Calculated properties

compound  space group  case  theory  remark  result
W3SiGe5  Fmm2  -  SevenNet-l3i5 (machine-learned potential)  -  volume 15.1 Å³ per atom
4H-tin(IV) sulfide  -  sheet, 2 ML  optB86b-vdW  -  cleavage energy 0.33 J/m²
ordered WGe0.5Si1.5  Pm  neutral W-site vacancy (V_W) (next to 1 Ge and 9 Si), cell size N_atoms = 24  GGA-PBEsol  -  density of states within about 0.4 eV of the Fermi level 0.142 states/eV per atom
ordered Zr0.5Ti0.5N  R-3m  (10-10) face, 4.5 Å thick film  DFT-LDA  doubtful: it includes the strain energy of another functional's geometry  surface energy 3.26 J/m²